We ran PET-MAD-S 1.6 (machine-learned potential) on Ag2PtF6 (R-3) and found that its isotropic shear modulus μ (Hill approximation) is 8.49 GPa, its aggregate Young's modulus Y (VRH) is 23.29 GPa, its single-crystal elastic constant C11 is 48.17 GPa, its single-crystal elastic constant C12 is 26.23 GPa, its single-crystal elastic constant C13 is 24.67 GPa and its single-crystal elastic constant C33 is 31.59 GPa.
When half-Heusler ZrRuTe is calculated with PBEsol, the K0 is 157 GPa.
When Mg3RuGa3Ge2 (P-62m) is calculated with MACE-MPA-0 (machine-learned potential), the K0 is 63 GPa.
We ran HSE06 on MgCd2ZnO4 (Imma) and found that its theoretical lowest direct band-gap energy E_dir is 1.933 eV and its hole effective mass (harmonic mean over directions) is 0.740 mₑ.